When La2Si2O7 (P43212) is calculated with DFT (PBEsol), the mean clamped-ion dielectric constant is 3.614, the long-wavelength index of refraction (isotropic average) is 1.901 and the Δn (ne − no) is -0.042. When La2Si2O7 (phase not stated) is measured, the refractive index is 1.752 (at 589 nm, least principal value). When the Y2Sc2CSn2 (001) surface (I4/mmm) (15.5 Å thick film) is calculated with DFT (PBEsol), the ionization energy is 2.84 eV. We ran DFT (PBEsol) on the NaCuZrTe3 (001) surface (Pnma) (10.8 Å thick film) and found that its calculated smallest direct gap is 0.188 eV. When Y2Au2SiGe (Cm) is calculated with DFT-LDA, the volume is 19.5 Å^3/atom. We ran hybrid DFT (HSE06) on KAuCl2 (C2/m) and found that its heat of formation is -1.22 eV atom⁻¹. When neutral Rh on the vanadium site (Rh_{V}) in Sc2VRh5B2 (P4/mbm) (supercell of 40 atoms) is calculated with DFT (r2SCAN), the near-Fermi-level density of states (DOS, window half-width ≈ 0.4 eV) is 0.500 states/eV per atom, the near-EF spin polarization is 19.06 %, the net spin magnetic moment per cell is 3.919 μB and the maximum spin magnetic moment on a single atom is 1.489 μB. When a Ga dopant on an Au site (Ga_{Au}) (next to 9 Au and 3 Sn) in zeta′-Au5Sn (sublattice concentration 1/20) is calculated with DFT (r2SCAN) (remark: doubtful), the energy of substitution is 0.02 eV. When a neutral Cu-site vacancy (V_{Cu}) (site 1 of 4) in Cu9Al2Ge (P4/mmm) (48 atoms per supercell, pure elements as reference) is calculated with DFT (r2SCAN), the energy of formation is 0.51 eV. When rhombohedral LaAlO3 (R-3c) is calculated with DD-r2SCANH, the calculated largest gap near EF is 6.243 eV and the calculated highest occupied to lowest unoccupied eigenvalue gap is 6.243 eV. Experimentally, LaAlO3 (R-3c) has a band gap of 5.6 eV (perovskite). When a Cu dopant on a Rh site (Cu_{Rh}) in RhPd7 (Fm-3m) (sublattice concentration 1/4) is calculated with DFT (r2SCAN), the near-Fermi-level density of states (DOS, window half-width ≈ 0.4 eV) is 1.592 states/eV per atom. When La3Pd8Cu (Cm) is calculated with r2SCAN+SOC, the near-Fermi-level density of states (DOS, window half-width ≈ 0.4 eV) is 0.405 states/eV per atom. We ran SCAN+rVV10 on Ti4Sb4Te3Se (C2) (remark: doubtful: it includes the strain energy of another functional's geometry) and found that its heat of formation is -0.61 eV atom⁻¹.